DFT results

1. ordered Hf₀.₅Ti₀.₅W₂ (space group F4̄3m), applied [001]–[110] shear of +3%: PET-OMat-S (machine-learned potential) energy difference ΔE with respect to the unstrained lattice 5.348 meV atom⁻¹, τ 3.140 GPa